We ran r2SCAN+D3(BJ)-ATM on Cd6SSeTe4 (P3m1, trigonal) and found that its volume per atom is 32 Å³/atom.
When WO2 (Fm-3m, cubic) (+0.5% biaxial strain parallel to (001)) is calculated with r²SCAN, the density of electronic states g(E) within roughly 0.2 eV on either side of the Fermi level is 1.505 states/eV per atom, the Fermi-surface average of vF is 1.895 10⁵ m/s, the free-carrier plasma energy averaged over all directions is 4.382 eV, the in-plane Drude plasma frequency is 4.294 eV, the Drude ħω_p (c-axis component) is 4.552 eV and the ρ0λ averaged over transport directions is 5.582 10⁻¹⁶ Ω m².